Computed values

* near-interface O vacancy in GeO₂/Ge(111), z = 2.3 Å into a-GeO₂ (z = 0 at interface 1), bonding neighbors: 2 Ge: HSE06 (remark: one site in one model; one charge is only metastable; this method missed its lab check) Et − Ev (+2/0), a-GeO₂ 2.68 eV, CTL (+2/0) depth below the a-GeO₂ CBM 2.51 eV, thermodynamic charge-state transition energy (+1/0) from the top of the germanium valence band -0.91 eV, separation of the Ge conduction-band bottom from the +1/0 charge-state transition level, E_CBM − ε 1.57 eV, Et − Ev (+1/0), a-GeO₂ 2.46 eV, CTL (+1/0) depth below the a-GeO₂ CBM 2.73 eV